With DFT (PBE), we obtain for Ge1 Lu1 Nb1 O8 Si1 (I-4m2) (remark: doubtful) a linear birefringence (e-ray index minus o-ray index) of 0.095.